First-principles data

crystal  symmetry  case  functional  remark  highest optical phonon frequency at Γ [cm⁻¹]
orthorhombic ZnNiLa2  Amm2  under biaxial strain of +1.5% in the (001) plane  DFT-r2SCAN  without LO-TO splitting  165
rhombohedral AuRb2Cl  R-3m  -  DFT-PBEsol  without LO-TO splitting  118